Computed values

| Compound | Symmetry | Case | Theory | Remark | Result |
|---|---|---|---|---|---|
| Ag2Cu3Al8(110) surface | Cmmm | 13.7 Å film | PBEsol | - | density of states within about 0.2 eV of the Fermi energy 0.338 states/eV per atom |
| ScMnSi | - | (100)-oriented film, about 8 Å thick (on the ordered crystal's own axes), with Fe for the outermost Mn | rVV10 | - | density of states within about 0.2 eV of the Fermi energy 0.810 states/eV per atom; spin polarization around the Fermi energy -10.18 %; largest local magnetic moment (spin contribution) 1.865 μ_B |
| RhPt2Zn | R-3m | - | HSE06 | - | density of states within about 0.2 eV of the Fermi energy 0.396 states/eV per atom; spin polarization around the Fermi energy -29.89 %; largest local magnetic moment (spin contribution) 1.226 μ_B |
| MgFe6Ge4 | - | (0001)-oriented film, about 13 Å thick (on the ordered crystal's own axes), with Sn for the outermost Ge | r2SCAN | - | density of states within about 0.2 eV of the Fermi energy 0.448 states/eV per atom; spin polarization around the Fermi energy 3.30 %; largest local magnetic moment (spin contribution) 2.558 μ_B |
| BaCd | Pm-3m | (110) surface, 11.7 Å film | HSE06 | - | density of states within about 0.2 eV of the Fermi energy 0.709 states/eV per atom |
| ordered W0.1Mo0.9(110) surface | P4/mmm | 4.4 Å film | r2SCAN | doubtful | density of states within about 0.2 eV of the Fermi energy 0.822 states/eV per atom |
| BaSrPdAg(110) surface | F-43m | 8.1 Å film | HSE06 | - | density of states within about 0.2 eV of the Fermi energy 0.519 states/eV per atom |
| RbK2PtO4(100) surface | I-4m2 | 12.7 Å film | PBEsol | - | density of states within about 0.2 eV of the Fermi energy 1.512 states/eV per atom |
| Rh3NiB2(100) surface | C2/m | 10.9 Å film | HSE06 | - | density of states within about 0.2 eV of the Fermi energy 0.549 states/eV per atom |
| Ti2Pt3Cu3(10-10) surface | R32 | 8.1 Å film | HSE06 | - | density of states within about 0.2 eV of the Fermi energy 0.358 states/eV per atom |
| HfTi2Sb | - | (001)-oriented film, about 8 Å thick (on the ordered crystal's own axes) | PBEsol | - | density of states within about 0.2 eV of the Fermi energy 1.370 states/eV per atom |
| Ni4Zn3Ge(100) surface | I4/mmm | 7.7 Å film | LDA | - | density of states within about 0.2 eV of the Fermi energy 0.513 states/eV per atom |
| Ti3In2 | - | (10-11)-oriented film, about 8 Å thick ({411} on the underlying cubic axes) | HSE06 | - | density of states within about 0.2 eV of the Fermi energy 0.413 states/eV per atom; spin polarization around the Fermi energy -13.72 %; largest local magnetic moment (spin contribution) 1.283 μ_B |
| Mn2IrAl | F-43m | - | LDA | - | density of states within about 0.2 eV of the Fermi energy 1.498 states/eV per atom; mean Fermi speed 1.516 10⁵ m/s; spin polarization around the Fermi energy -34.58 %; largest local magnetic moment (spin contribution) 3.138 μ_B |
| Zr3RhGa5(10-10) surface | P-62m | 5.7 Å film | r2SCAN | - | density of states within about 0.2 eV of the Fermi energy 0.663 states/eV per atom |
| LaFeSi2 | Cmcm | (100) surface, 10.3 Å film | r2SCAN | - | density of states within about 0.2 eV of the Fermi energy 0.466 states/eV per atom; largest local magnetic moment (spin contribution) 2.677 μ_B |
| Bi3S4 | R-3m | two-dimensional structure, 1 layer | rVV10 | - | density of states within about 0.2 eV of the Fermi energy 0.319 states/eV per atom |
| Ti | R-3m | (11-20) surface, 4.3 Å film | r2SCAN | - | density of states within about 0.2 eV of the Fermi energy 1.304 states/eV per atom |
| LaAuN(100) surface | P4/nmm | 3.6 Å film | r2SCAN | doubtful | density of states within about 0.2 eV of the Fermi energy 0.248 states/eV per atom |
| AgCu7 | - | (100)-oriented film, about 7 Å thick, with Rh for the outermost Ag | LDA | - | density of states within about 0.2 eV of the Fermi energy 0.377 states/eV per atom |
| NbMoSi(10-10) surface | P-62m | 6.0 Å film | r2SCAN+SOC | - | density of states within about 0.2 eV of the Fermi energy 0.640 states/eV per atom |
| HfTi2Ga2(100) surface | P4/mbm | 3.6 Å film | HSE06 | - | density of states within about 0.2 eV of the Fermi energy 0.878 states/eV per atom |
| Ti2RhSi2 | P4/mbm | - | r2SCAN+SOC | - | density of states within about 0.2 eV of the Fermi energy 0.502 states/eV per atom |
| Cu7GaSi2 | I4/mmm | (100) surface, 5.9 Å film | HSE06 | - | density of states within about 0.2 eV of the Fermi energy 0.219 states/eV per atom |
| Hf8Al | I4/mmm | - | PBEsol | - | density of states within about 0.2 eV of the Fermi energy 0.946 states/eV per atom; isotropic shear modulus μ (Hill approximation) 54.94 GPa; Hill-averaged Young's modulus 141.7 GPa; C11 190.7 GPa; C12 65.03 GPa; C13 86.23 GPa |
| dicobalt germanide | - | (100)-oriented film, about 7 Å thick | r2SCAN | - | density of states within about 0.2 eV of the Fermi energy 0.617 states/eV per atom; spin polarization around the Fermi energy -36.95 %; largest local magnetic moment (spin contribution) 2.072 μ_B |
| Hf3Se2 | I4/mmm | - | optB88-vdW | - | density of states within about 0.2 eV of the Fermi energy 0.328 states/eV per atom |
| CaCo2BP(100) surface | I4mm | 3.6 Å film | v2-sregTM | - | density of states within about 0.2 eV of the Fermi energy 1.024 states/eV per atom |
| Nb3Ge2 | P4/mbm | - | PBEsol | - | density of states within about 0.2 eV of the Fermi energy 0.625 states/eV per atom; isotropic shear modulus μ (Hill approximation) 96.54 GPa; Hill-averaged Young's modulus 248.0 GPa; C11 296.0 GPa; C12 160.1 GPa; C13 135.3 GPa |
| Ti2Pd3 | Cmcm | (110) surface, 17.8 Å film | r2SCAN | - | density of states within about 0.2 eV of the Fermi energy 0.769 states/eV per atom |
| Nb2Pt3(001) surface | Immm | 7.1 Å film | PBEsol | - | density of states within about 0.2 eV of the Fermi energy 1.632 states/eV per atom |
| Ir5Rh4(001) surface | Immm | 17.1 Å film | HISS | - | density of states within about 0.2 eV of the Fermi energy 0.778 states/eV per atom |